| crystal | space group | system | method | heat of formation [eV/atom] | lab value |
|---|---|---|---|---|---|
| Ca3 H9 La1 | P-3m1 | - | r2SCAN | -0.64 | - |
| Al7 In1 Mn3 Sr1 Te16 | P1 | - | r2SCAN | -0.63 | - |
| N6 Ta1 Y5 | C2/m | - | r2SCAN | -1.83 | - |
| La15 Mo1 O16 S8 Se4 | Pmm2 | - | r2SCAN | -2.99 | - |
| Hf1 N27 V26 | P-6m2 | - | r2SCAN | -1.35 | - |
| Br1 Se1 Ta1 | C2/m | non-spin-polarized | vdW-DF-cx | -0.83 | - |
| ZnSnBi2 | I-42d | - | r2SCAN+rVV10 | 0.08 | - |
| SrZn15SnGe15Sb32 | P-4 | - | HSEsol | -0.02 | - |
| BaAgAuGeS4 | C2 | - | r2SCAN | -0.90 | - |
| Ga3 La1 Ni1 | Cmmm | - | r2SCAN | -0.48 | - |
| As1 B17 N18 | P3m1 | - | HSE06+D3 | -1.22 | - |
| P15 S2 | P1 | - | r2SCAN+rVV10 | -0.02 | - |
| Cu4 K3 Rb1 Se4 | P-3m1 | - | optB86b-vdW | -0.71 | - |
| B1 In1 Nb2 | Cmcm | - | r2SCAN | -0.31 | - |
| Ba2 O8 Si3 | P2₁/c | - | r2SCAN | -3.13 | formation enthalpy -965.4 kcal/mol (298 K) |
| ZnMnO2 | I-42d | - | HSE06 | -1.72 | - |